Computed values

Q: What does band alignment (HSE06, as a correction to r2SCAN) give for AlGa2I5(010) in P2_1/c (against: Si)?
A: The barrier for electrons from silicon by HSE06 is 1.51 eV, the barrier for holes from silicon by HSE06 is 0.82 eV and the limiting barrier from silicon by HSE06 is 0.82 eV.